With r²SCAN+rVV10 on rescaled rev-vdW-DF2 geometries, we obtain for outward migration of fluorine at the Co/Si-terminated (110) surface of CoSi₂ (subsurface (up to 2.15 Å deep) → surface, most stable site of each, for the weakest-bound F at 9.9 atoms/nm² (8/cell), others still adsorbed) (remark: not checked against measurements; the shallow and deep sites lie at nearly one depth; the layer reconstructs the surface, and other reconstructions may be lower; the saddle leads to a state with another adatom moved; not the effective barrier, as the route passes a lower minimum that would trap the atom) an energy of the saddle point relative to the starting site (without zero-point energy) of 0.19 eV.